Compound; Symmetry; Theory; Result
YScMg; P4/nmm; r2SCAN; resistivity × MFP, worst axis 157 ×10⁻¹⁶ Ω m²
CdAsCl; P21/m; HSE06; "theoretical E_g (direct) 1.09 eV; theoretical E_g (with SOC) 0.72 eV"
BaNiPdSb2; #119; r2SCAN; electronic density of states at the Fermi level N(E_F) 0.47 per eV per atom
ScTiB3; #63; r2SCAN; "first-neighbor distance r(B–B) 1.79 Å; nearest-neighbour bond length d(Ti–B) 2.38 Å; nearest-neighbour bond length d(Sc–B) 2.48 Å"